Simulation summary

Compound & Symmetry & System & Method & Remark & Result \\
\hline
CsTbZnSe$_{3}$ & Cmcm & Mg replacing Tb (Mg$_{\mathrm{Tb}}$) & r2SCAN+rVV10 with HSE06 band edges & further charges may be stable & emission linewidth at 300 K for electron capture by the 0 charge state 0.53 eV \\
Cs$_{3}$B$_{6}$H$_{12}$Se$_{4}$Br & P6$_{3}$mc & vacant Se site (Va$_{\mathrm{Se}}$), Wyckoff position 2b (1/3, 2/3, 0.28), in equilibrium with the host's decomposition products & r2SCAN with HSE06 band edges & further charges may be stable & E$_{form}$ at the VBM (q = +2) 1.99 eV; E$_{form}$ at the VBM (q = +1) 1.33 eV; E$_{form}$ at the VBM (q = 0) 1.68 eV \\
lithium calcium germanate (Li$_{2}$CaGeO$_{4}$) & I$\bar{4}$2m & F replacing O (F$_{\mathrm{O}}$) & HSE06 & - & transition level ε(-/+) measured from the VBM 4.56 eV; transition level ε(-/+) measured down from the CBM 1.61 eV \\
BaWTeO5F2 & P21/c & La on Ba's site & r2SCAN with HSE06 band edges & further charges may be stable & transition level ε(0/+) measured from the VBM 3.26 eV; transition level ε(0/+) measured down from the CBM 1.28 eV \\
TlCuHfS$_{3}$ & Cmcm & (010) surface plane, top layer Tl, then 2 S, from the bulk band edges & HSE06 & - & E$_{vac}$ − E$_{CBM}$ 2.7 eV \\
A-type lanthanum(III) oxide & - & Y replacing La (Y$_{\mathrm{La}}$) & HSE06 & - & net spin moment at charge +1 1 μ_B; net spin moment at charge 0 0 μ_B \\
Ti$_{2}$Se$_{2}$S & R$\bar{3}$m & - & r2SCAN+rVV10 & - & ΔH$_{f}$ -1.4 eV per atom \\
Zn0.636Cd0.364S & F-43m & random alloy & r2SCAN & - & ΔH$_{f}$ -0.9 eV per atom \\
wurtzite gallium(III) nitride & P6$_{3}$mc & F–F complex (F$_{\mathrm{i}}$–F$_{\mathrm{i}}$) & HSE06 & the host may rearrange around F_i–F_i(+1) & net spin moment at charge +1 1 μ_B \\
BiSnBS$_{4}$ & P2$_{1}$ & (100) surface plane, top layer half a layer of S, then B, from the bulk band edges & HSE06 & - & E$_{vac}$ − E$_{CBM}$ 4.0 eV \\
Ba3In2P4 & C2/c & interstitial H, in the growth that favours it most & r2SCAN+rVV10 with HSE06 band edges & - & E$_{form}$ at the VBM (q = +1) 0.33 eV; E$_{form}$ at the VBM (q = 0) 1.72 eV; E$_{form}$ at the VBM (q = -1) 1.75 eV \\
C$_{24}$H$_{28}$B$_{2}$CaN$_{16}$O$_{2}$ & P$\bar{1}$ & (10$\bar{1}$) surface plane, top layer H, then H and HN, from the bulk band edges & HSE06 & - & E$_{vac}$ − E$_{CBM}$ 0.9 eV \\
lanthanum diarsenide (LaAs$_{2}$) & P2$_{1}$/c & Si replacing As (Si$_{\mathrm{As}}$), atomic position 4e: 0.28, 0.62, 0.45 & r2SCAN+rVV10 with HSE06 band edges & - & ZPL energy for electron capture by the 0 charge state 0.22 eV; relaxation energy for electron capture in charge state 0 0.17 eV; ⟨ħω⟩ (e⁻ capture, initial q = 0) 22 meV; lower limit on the Huang–Rhys factor for electron capture by a center of charge 0 7.5; classical electron capture barrier for charge state 0 0.00 eV \\
Ba$_{6}$Os$_{2}$ON$_{6}$ & R$\bar{3}$ & (0001) surface plane, top layer Ba$_{3}$OsN$_{3}$, then O & r2SCAN & - & E$_{vac}$ − E$_{F}$ 2.3 eV \\
K$_{2}$GeAs$_{2}$ & Ibam & (010) surface plane, top layer K, then As, from the bulk band edges & r2SCAN+rVV10 & - & E$_{vac}$ − E$_{CBM}$ 1.9 eV \\
KPrSiS4 & P21 & (10-4) surface, ending in K (out of K2Pr2Si2) over S, half a plane of K2Pr2Si2, 2 S, S, S, S, 2 S, KPr2Si2 (out of K2Pr2Si2) and 2 S & r2SCAN+rVV10 & - & displacement of surface potassium atoms away from the middle of the slab -0.20 Å \\